Crystal; Symmetry; Method; Mean atomic volume [Å3/atom]
PtAl4; Ccce; PBE; 17.9